{"formula": "diamond cubic silicon", "case": "substitutional Te dopant adjacent to a substitutional C dopant, charge 0, C3v symmetry, local vibrational mode: the only one, 2-fold degenerate", "xc": "RPBE at r2SCAN's lattice", "vibrational wavenumber in the harmonic approximation using a cell with 64 sites and a single k point [cm⁻¹]": 786}
{"formula": "alpha-quartz silicon dioxide", "sg": "P3_221", "case": "O vacancy adjacent to B substituting for Si, charge 0, C1 symmetry, local vibrational mode: the highest of 4, mainly a stretch of O-B", "xc": "r2SCAN", "remark": "its lab check passed, but had no case like this", "ω_harm [cm⁻¹]": 1363, "ω_harm (defect B: ¹¹B → ¹⁰B) [cm⁻¹]": 1400, "harmonic LVM frequency with one ¹⁶O located 1.36 Å from the defect B replaced by ¹⁸O [cm⁻¹]": 1345}